rev-vdW-DF2 run on reaction Al(CH3CH(CH2)CH3)3* → Al(CH3CH(CH2)CH3)2* + CH3CH(CH2)CH3* on Al-terminated RuAl(100) precovered with 2.5 (Cp) per nm², surface cell area 1.61 nm² finished: stretched Al-C bond length in the TS geometry (bond breaking) = 2.35 Å, transition-state imaginary-mode wavenumber with immobile slab atoms, sign dropped = 417 1/cm, net Bader charge of the adsorbate at the transition state = -0.02 e, ZPE difference between transition state and initial state = -0.02 eV
rev-vdW-DF2 run on dissociation of adsorbed AlH(CH₃)₂ into adsorbed AlH(CH₃) and CH₃ on the Al/Ni-terminated NiAl(110) surface bearing 1.2 N,N'-diisopropylacetamidinate (iPr-amd) per nm², 1.64 nm² cell, iPr-amd: N,N'-diisopropylacetamidinate finished: stretched Al-C bond length in the TS geometry (bond breaking) = 2.88 Å, transition-state imaginary-mode wavenumber with immobile slab atoms, sign dropped = 89 1/cm, net Bader charge of the adsorbate at the transition state = -0.09 e, ZPE difference between transition state and initial state = 0.00 eV